Simulation summary

| formula | system | method | remark | ⁶⁷Zn isotropic hyperfine interaction A_iso [MHz] | axial component (A∥ − A_iso)/2 of the ⁶⁷Zn hyperfine tensor [MHz] |
|---|---|---|---|---|---|
| B4 zinc(II) oxide | Ag(Zn)–Li(Zn) pair, charge -1, spin 1/2, about Cs symmetry, nucleus: Zn with 4 O at 1.94 to 1.99 Å, 3.0 Å from the atom with the most spin, mean of 2 alike | HSE06 hybrid DFT | the isotropic part lacks core polarization | -3.83 | -0.53 |